monoclinic ZrO₂, Tc atom occupying a Zr lattice site, spin magnetic moments of 2 and 1 μB in charge states -1 and -2, respectively by r²SCAN (remark: the spin is unsure; such energies were too low in their lab check) → vertical photoionization energy for electron emission from charge state -2 0.87 eV
baddeleyite-type HfO₂, vacancy-Sr pair (V(O)–Sr(Hf)), 3-coordinate O site, mean O–Hf bond length 2.08 Å, spin-only moments 1 μB (charge +1) and 0 μB (charge 0) by HISS (remark: one charge is never the lowest (negative U); the host also self-traps holes; such values missed their lab check) → E_opt (vertical), hole photoionization to the valence band from charge +1 2.50 eV